We ran DFT-PBEsol on Ga4BAs4Sb (R3m) and found that its B_0 is 70 GPa.

We ran DFT-PBEsol on KRbCu2ZrTe4 (P2) and found that its B_0 is 26 GPa.

We ran N12 on CsB2NbO6 (R-3m) and found that its B_0 is 59 GPa.

We ran PET-OMat-S (machine-learned potential) on NiAuCaGe2 (I-4m2) and found that its B_0 is 78 GPa.

We ran DFT-PBEsol on Be2SrAs2 (I4/mmm) and found that its B_0 is 66 GPa.

When Tl2KRbBr2Cl2 (P2/m) is calculated with DFT-PBEsol, the B_0 is 19 GPa.

We ran PET-OMAD-S (machine-learned potential) on CdIn4Sb4S (R3m) and found that its B_0 is 41 GPa.

When MgB2GeO6 (R-3) is calculated with DFT-PBEsol, the B_0 is 162 GPa.

We ran DFT-PBEsol on Sc2HfGaC (P4/mmm) and found that its B_0 is 124 GPa.

When AgCuAl2 (R3m) is calculated with DFT-PBEsol, the B_0 is 113 GPa.

When ordered Sn0.25Si0.375Ge0.375 (Cm) is calculated with DFT (LDA), the B_0 is 70 GPa.

When SrLi6F8 (R-3) is calculated with PET-MAD-S 1.6 (machine-learned potential), the B_0 is 59 GPa.

When Li2KPS4 (I-42m) is calculated with DFT-PBEsol, the B_0 is 31 GPa.

When Cs2Mg2PBi (P4mm) is calculated with PET-MAD-S 1.6 (machine-learned potential), the B_0 is 19 GPa.

When LiAg3TiSe4 (P-43m) is calculated with LDA+U, the B_0 is 39 GPa.

When Al2GaIn2As5 (I-4m2) is calculated with PET-MAD-S 1.6 (machine-learned potential), the B_0 is 62 GPa.